La3Co3Sn in P63/m by DFT (r2SCAN) => sizes of spin moments (with spin-orbit coupling, La) 0.17 μB, sizes of spin moments (with spin-orbit coupling, Co) 1.59 μB
NaTl3VCl6 in R-3m, No. 166 by r2SCAN+U+rVV10 => sizes of spin moments (with spin-orbit coupling, V) 2.49 μB
CsBe2UF8 in R32 by r2SCAN+U => sizes of spin moments (with spin-orbit coupling, U) 2.38 μB, net spin moment (with spin-orbit coupling) 2.90 μB per formula unit
TlPb2PuCl8 in Pmmm, No. 47 by r2SCAN+rVV10 => sizes of spin moments (with spin-orbit coupling, Pu) 4.61 μB, net spin moment (with spin-orbit coupling) 4.85 μB per formula unit
Cs4La3NpS8 in R-3m, No. 166 by r2SCAN+rVV10 => sizes of spin moments (with spin-orbit coupling, Np) 3.53 μB, net spin moment (with spin-orbit coupling) 3.87 μB per formula unit
MnPa4O10 in I4/m by DFT (r2SCAN) => sizes of spin moments (with spin-orbit coupling, Mn) 4.40 μB, sizes of spin moments (with spin-orbit coupling, Pa) 0.26 μB, net spin moment (with spin-orbit coupling) 3.55 μB per formula unit
Li2NpN2 in P-3m1, No. 164 by DFT (r2SCAN) => sizes of spin moments (with spin-orbit coupling, Np) 2.55 μB
FeCo3Ir4 in I4/mmm, No. 139 by DFT (r2SCAN) => sizes of spin moments (with spin-orbit coupling, Fe) 3.08 μB, sizes of spin moments (with spin-orbit coupling, Ir) 0.17 μB, net spin moment (with spin-orbit coupling) 0.06 μB per formula unit
Cd2MnNpO6 in R-3, No. 148 by r2SCAN+U => sizes of spin moments (with spin-orbit coupling, Mn) 4.11 μB, sizes of spin moments (with spin-orbit coupling, Np) 1.23 μB, net spin moment (with spin-orbit coupling) 5.93 μB per formula unit
MnIrZn4 in Cmcm, No. 63 by DFT (r2SCAN) => sizes of spin moments (with spin-orbit coupling, Mn) 3.88 μB
AcAlNpO6 in P312, No. 149 by DFT (r2SCAN) => sizes of spin moments (with spin-orbit coupling, Np) 0.94 μB, net spin moment (with spin-orbit coupling) 0.94 μB per formula unit
Cs3Ag2NpBr9 in P-3m1, No. 164 by r2SCAN+rVV10 => sizes of spin moments (with spin-orbit coupling, Np) 2.91 μB
LiUBr2Cl4 in C2 by r2SCAN+rVV10 => sizes of spin moments (with spin-orbit coupling, U) 1.02 μB
Fe4Ir2InSi in P-4m2, No. 115 by DFT (r2SCAN) => sizes of spin moments (with spin-orbit coupling, Ir) 0.37 μB, net spin moment (with spin-orbit coupling) 11.46 μB per formula unit
UNp2Pu3N6 in C2/m, No. 12 by DFT (r2SCAN) => sizes of spin moments (with spin-orbit coupling, U) 0.87 μB, sizes of spin moments (with spin-orbit coupling, Np) 2.60 μB, sizes of spin moments (with spin-orbit coupling, Pu) 4.17 μB
Sc3Hf3MnSb2 in P-62m, No. 189 by DFT (r2SCAN) => sizes of spin moments (with spin-orbit coupling, Mn) 2.65 μB, net spin moment (with spin-orbit coupling) 2.35 μB per formula unit
Eu3Cu8Sn4 in P6_3mc, No. 186 by DFT (r2SCAN) => sizes of spin moments (with spin-orbit coupling, Eu) 6.76 μB
Tl2NiPu3O12 in C2/m, No. 12 by DFT (r2SCAN) => sizes of spin moments (with spin-orbit coupling, Ni) 1.52 μB, net spin moment (with spin-orbit coupling) 5.80 μB per formula unit
BaNpCl6 in R-3 by r2SCAN+rVV10 => sizes of spin moments (with spin-orbit coupling, Np) 2.72 μB, net spin moment (with spin-orbit coupling) 2.87 μB per formula unit
In2UBr4F2 in C2/m, No. 12 by r2SCAN+rVV10 => sizes of spin moments (with spin-orbit coupling, U) 1.48 μB, net spin moment (with spin-orbit coupling) 1.90 μB per formula unit
InTcI6 in C2/m, No. 12 by r2SCAN+rVV10 => sizes of spin moments (with spin-orbit coupling, Tc) 1.62 μB
Mn2AsTe2 in R-3m, No. 166 by r2SCAN+rVV10 => sizes of spin moments (with spin-orbit coupling, Mn) 3.84 μB, sizes of spin moments (with spin-orbit coupling, As) 0.19 μB, sizes of spin moments (with spin-orbit coupling, Te) 0.17 μB, net spin moment (with spin-orbit coupling) 7.26 μB per formula unit
AgCu2TeO6 in C2/c, No. 15 by DFT (r2SCAN) => sizes of spin moments (with spin-orbit coupling, Ag) 0.30 μB, sizes of spin moments (with spin-orbit coupling, Cu) 0.65 μB
RbAgPuTeSe2 in P21/m by r2SCAN+rVV10 => sizes of spin moments (with spin-orbit coupling, Pu) 4.17 μB, net spin moment (with spin-orbit coupling) 4.04 μB per formula unit